DFT results

r2SCAN predicts that Na₂AlUS₅ [#36] has an Al 3p orbital occupancy per atom of 1.6, a U 6d orbital occupancy per atom of 2.6, a U 5f orbital occupancy per atom of 2.8, an occupied U 5f band centre relative to the VBM of -1.04 eV, a S 3p orbital occupancy per atom of 4.6 and an occupied S 3p band centre relative to the VBM of -2.05 eV.